Within r2SCAN+rVV10 + transition-state theory with a kT/h prefactor, Si dangling bond with two Si and one O back bonds near the interface of Si(001) with a HfO₂/SiO₂ stack (0.5 Å into the Si from interface 4, the lower (001) face of Si against SiO2, total charge 0, reaction: Si-H + H2O → Si-OH + H2) (remark: one path at one site in one model; more than one step, with one saddle converged; not checked against measurements) is found to have a lg(k_f/s⁻¹), ZPE-corrected, at 125 °C of -16.0 and a lg(k_f/s⁻¹), ZPE-corrected, at 400 °C of -3.9.
Within r2SCAN, a pair made of a hydrogen interstitial defect and silicon-site carbon in alpha-quartz silicon(IV) oxide (charge +1, C1 symmetry, local vibrational mode: the 3rd highest of 6) (remark: its lab check passed, but had no case like this) is found to have a harmonic vibrational frequency of 1503 cm-1 and a harmonic frequency with ¹³C substituted for ¹²C at the defect C atom of 1465 cm-1.